Calculations on a (11-20)-oriented trigonal Y2CuAl3 surface (#156) (6.6 Å film) with HISS yield a computed energy band gap of 0.00 eV.
Calculations on tetragonal LiAgSO4 (#82) with hybrid DFT (HSE06) yield a computed energy band gap of 4.71 eV.
With r2SCAN+SOC, we obtain for CoNiCu2 (R-3m) a computed energy band gap of 0.00 eV.
Calculations on a (100)-oriented monoclinic Ni3Cu4 surface (#12) (12.3 Å film) with DFT (LDA) yield a computed energy band gap of 0.00 eV.